LAK on r2SCAN geometries gives heavily doped InGaZnO4 (R3m) in which 1.4×10²¹ iodine atoms per cm³ replace 2.78% of the oxygen atoms (Ga/Zn layer-ordered crystal, charge-neutral dopants repeated periodically, Ga_1Zn_3-coordinated site, cell at the pristine-host r2SCAN lattice, spin-orbit omitted) (remark: not checked against measurements; the valence band edge is ill-defined) an I p level centre in the valence band, measured from the valence-band maximum of -0.11 eV, a bottom of the I p level in the valence band (above the valence band edge) of -0.23 eV, an E_top of the I p valence-band level, E − E_VBM of -0.01 eV, a filling of the I p level in the valence band of 100 % and a share on I of the I p level in the valence band of 28 %.